Simulation summary

compound; space group; theory; result
ZnMgBa; C2/m; r2SCAN; "Ba 5d partial density of states at the Fermi level per eV per Ba atom 1.35; Zn 3d partial density of states at the Fermi level per eV per Zn atom 0.007"
CsKSb2O4; C2; r2SCAN; "electron effective mass me* along the b direction 0.83 m_0; electron effective mass at 3° from the c axis 0.84 m_0; effective mass of electrons at an angle of 3° to the normal of the (100) plane 1.3 m_0"
Ta4LaN6; Cmcm; HSE06; computed Eg 0.00 eV
Mo2MgSi2; P4/mbm; r2SCAN; "average atomic basin volume of magnesium from Bader analysis 5.1 Å³; average atomic basin volume of molybdenum from Bader analysis 17.9 Å³; average atomic basin volume of silicon from Bader analysis 15.8 Å³"
MnNdGe; P4/nmm; r2SCAN; "closest Mn–Ge contact distance 2.64 Å; closest Nd–Ge contact distance 3.12 Å"
UCrTl2Cl8; P-1; HSE06; computed Eg 2.52 eV
Ga8AgPd2; C2/m; r2SCAN; "Ga 4p PDOS per atom integrated over occupied states 1.9; centre of gravity of the occupied Ga 4p states with respect to the Fermi energy -4.02 eV"
GaZn6Cu; P4/mmm; r2SCAN; "Cu 3d partial density of states at the Fermi level per eV per Cu atom 0.096; Zn 3d partial density of states at the Fermi level per eV per Zn atom 0.010; Ga 4s partial density of states at the Fermi level per eV per Ga atom 0.074; Ga 4p partial density of states at the Fermi level per eV per Ga atom 0.35"
AlMo5V6; Immm; r2SCAN; E_f -0.17 eV per atom
ScNiIn2; Cmcm; r2SCAN; "R(450 nm) 46 %; R(550 nm) 49 %; R(633 nm) 52 %; R(650 nm) 52 %"
Au5Ag2Pt2; P-1; r2SCAN; "real permittivity ε′ at 633 nm -9.4; optical dielectric constant (imaginary part, 633 nm) 15"
Ir3BaGe2; P6/mmm; r2SCAN; "unscreened plasma energy of the conduction electrons 5.10 eV; smallest principal Drude plasma energy ħω_p 2.91 eV; energy of the lowest plasmon mode 12.26 eV; Q_LSP (−ε′/ε″) at 633 nm 0.09; solar absorptance at zero transmittance 38 %; daylight transmittance of a 10 nm film 29 %"
SnAg2EuS4; I222; r2SCAN; "Vzz(Ag) -13.0 ×10²¹ V/m²; EFG asymmetry parameter η at the Ag site 0.92; Vzz(Eu) -5.49 ×10²¹ V/m²; EFG asymmetry parameter η at the Eu site 0.09; magnitude of e²qQ/h at the Eu site 120 MHz; frequency of the uppermost Eu NQR line 35.9 MHz"
Zn2IrSr; R3m; r2SCAN; "R(450 nm) 56 %; R(550 nm) 54 %; R(633 nm) 58 %; R(650 nm) 58 %"
CrMn3O6; R-3; r²SCAN+U; "in-plane (ab) electron effective mass 3.0 m_0; electron mass parallel to the c-axis 2.5 m_0"
AlZrSc4; Cmmm; r2SCAN; "average atomic basin volume of scandium from Bader analysis 18.5 Å³; average atomic basin volume of zirconium from Bader analysis 30.0 Å³; average atomic basin volume of aluminum from Bader analysis 31.0 Å³"
PbHgP14; Pnma; HSE06; computed Eg 2.04 eV
NiCoTi4P2; Pm; r2SCAN; N(EF) 0.61 per eV per atom
ScSiSe3; R-3; r²SCAN+rVV10; "Vzz(Se) 23.1 ×10²¹ V/m²; EFG asymmetry parameter η at the Se site 0.03"
SnFe2CsCl8; C2/m; r²SCAN+U+rVV10; "abs(m_spin) on Fe (SOC) 3.69 μ_B; total spin magnetic moment with spin-orbit coupling 9.00 μB per formula unit"
Mo3HfCs2O12; C2/c; r2SCAN; "mh* (∥ b) 5.8 m_0; hole effective mass along the c axis 12 m_0"
Ir4ScLa2Ge3; P-4m2; r2SCAN; "closest Ir–Ge contact distance 2.49 Å; closest Sc–Ir contact distance 2.65 Å; closest La–Ir contact distance 3.20 Å"
HfSc2Li3S6; C2/m; r2SCAN; cell volume per atom 17.7 Å³ per atom
La4SrSe5; I4/mmm; r²SCAN+rVV10; "La 5d PDOS per atom integrated over occupied states 2.1; La 4f PDOS per atom integrated over occupied states 0.2; centre of gravity of the occupied La 4f states with respect to the Fermi energy -2.32 eV; Se 4p PDOS per atom integrated over occupied states 4.6; centre of gravity of the occupied Se 4p states with respect to the Fermi energy -4.36 eV"
dicesium sodium ferricyanide; P21/c; r2SCAN; "modulus of elasticity in shear 7.7 GPa; modulus of elasticity 20.6 GPa; Poisson coefficient 0.33; crystal density 2.65 g/cm^3; bulk modulus 20.6 GPa; universal elastic anisotropy (AU) 1.1"
Sc2Ba3O5Br2; I4/mmm; r²SCAN+rVV10; basal-plane hole effective mass 1.6 m_0
Hf2La2O5Te2; I4/mmm; r²SCAN shifted to the HSE06 gap with spin–orbit coupling; "refractive index at 589 nm (E ⊥ c) 2.76; refractive index along the c axis at 589 nm 2.63"
Ga2BaTeO6; C2/c; r2SCAN; cell volume per atom 15.6 Å³ per atom
Na2Zn2(C2O4)3·2H2O; P21/c; r²SCAN with spin–orbit coupling; "valence-band spin splitting 0.00 meV; spin-splitting parameter α of the valence band 0.00 eV Å; conduction band spin-splitting energy 0.00 meV; conduction-band spin-splitting coefficient α 0.00 eV Å"
Tb2PmNa3Se6; C2/m; r²SCAN+rVV10 shifted to the HSE06 gap; "refractive index extrapolated to infinite wavelength 2.38; optical permittivity ε_opt 5.68; n at 589 nm 2.55; birefringence in the long-wavelength limit 0.137; birefringence (λ = 589 nm) 0.186; Abbe number (νd) 10"
CoAgF4; C2/m; r²SCAN+U; "ΔE_hull 29 meV per atom; crystal density 4.96 g/cm^3"
indium titanate; Cmcm; r²SCAN with spin–orbit coupling; "valence-band spin splitting 0.00 meV; spin-splitting parameter α of the valence band 0.00 eV Å; conduction band spin-splitting energy 0.00 meV; conduction-band spin-splitting coefficient α 0.00 eV Å"